Computed values

Within DFT (r2SCAN), Al7C3N3 (No. 186) is found to have a real relative permittivity (n² − k²) at 633 nm of 5.6 and an Im(ε) at 633 nm of 0.37.

TiTaCr (Imma) was studied in DFT (r2SCAN), where its stiffness coefficient c11 equals 201 GPa, its stiffness coefficient c12 equals 85.2 GPa, its stiffness coefficient c13 equals 99.8 GPa, its stiffness coefficient c22 equals 233 GPa, its stiffness coefficient c23 equals 106 GPa and its stiffness coefficient c33 equals 176 GPa.

Na2HoErS4 (No. 10) was studied in r2SCAN shifted to the HSE06 gap (remark: 4f levels left out), where its direct absorption onset at α = 1 μm⁻¹ equals 4.07 eV, its computed offset of the absorption onset above the band gap equals 0.84 eV, its direct absorption onset at α = 10 μm⁻¹ equals 4.13 eV, its absorption coefficient at 589 nm from direct transitions equals 0.00 per μm and its limiting efficiency of a 0.5-micrometre-thick solar cell based on the direct absorption spectrum equals 0.0 %.

Sb2Te3 (No. 43) was studied in r2SCAN+rVV10, where its DOS-weighted average of E − EF over occupied Te 5p states equals -2.73 eV.

Ca3Pt2Au (No. 123) was studied in DFT (r2SCAN), where its reflectance at 450 nm equals 56 %, its reflectance at 550 nm equals 68 %, its reflectance at 633 nm equals 75 % and its reflectance at 650 nm equals 75 %.

99Ru Mössbauer spectroscopy of CoRu2O6 (No. 65) was studied in DFT (r2SCAN), where its site-averaged isomer shift δIS (rel. to Ru metal) equals -0.03 mm/s.

Within r2SCAN+U, Mn2VO4 (No. 1) is found to have a mean Mn Bader volume of 10.4 Å^3, a mean V Bader volume of 7.4 Å^3 and a mean O Bader volume of 12.8 Å^3.

C8H10O3 (No. 2) was studied in r2SCAN+rVV10 shifted to the HSE06 gap, where its 589 nm refractive index along an indicatrix axis inclined at 46° to a equals 1.51, its principal refractive index at 589 nm (49° from b) equals 1.75 and its principal refractive index at 589 nm (52° from b) equals 1.76.

SrHgCl6 (P-1) was studied in r2SCAN+rVV10, where its computed band gap equals 2.32 eV.

Within DFT (r2SCAN), Pd6PtSn12 (No. 148) is found to have a formation energy from the elements of -0.32 eV/atom.

Ti6Al2O (No. 164) was studied in DFT (r2SCAN), where its electric field gradient (EFG) Vzz at titanium nuclei equals -3.81 ×10²¹ V/m², its EFG asymmetry parameter η at the Ti site equals 0.32, its size of the Ti NMR quadrupolar coupling CQ equals 22.7 MHz, its highest nuclear quadrupole resonance frequency of titanium equals 4.83 MHz, its electric field gradient (EFG) Vzz at aluminum nuclei equals -0.34 ×10²¹ V/m² and its EFG asymmetry parameter η at the Al site equals 0.00.

Within DFT (r2SCAN), LaFeGa4 (No. 63) is found to have a formation energy from the elements of -0.38 eV/atom.

KInSiS4 (No. 63) was studied in r2SCAN+rVV10, where its effective mass of holes in the c direction equals 0.60 mₑ and its mh* (∥ a) equals 12 mₑ.

Within hybrid DFT (HSE06), C6H8MnN10O2 (No. 41) is found to have a computed minimum direct band gap of 4.29 eV.

RbNb2PSe10 (No. 7) was studied in r2SCAN+rVV10, where its ⟨q_Bader⟩(Rb) equals 0.84 e, its ⟨q_Bader⟩(Nb) equals 1.52 e, its ⟨q_Bader⟩(P) equals 0.52 e and its ⟨q_Bader⟩(Se) equals -0.44 e.

Mg8InGa5 (I-4) was studied in DFT (r2SCAN), where its absorptive part of the interband relative permittivity at 0.5 eV equals 207, its absorptive part of the interband relative permittivity at 0.75 eV equals 120, its absorptive part of the interband relative permittivity at 1 eV equals 78, its absorptive part of the interband relative permittivity at 1.25 eV equals 55, its absorptive part of the interband relative permittivity at 1.5 eV equals 40 and its absorptive part of the interband relative permittivity at 2 eV equals 19.